First-principles data

According to HSE06, Y2ScAlO6 [C2/m] (remark: doubtful: the cell and its end members may not have kept one structure) has an excess enthalpy over a mechanical mixture of Imma YScO3 and Imma YAlO3 of 18.42 meV per atom.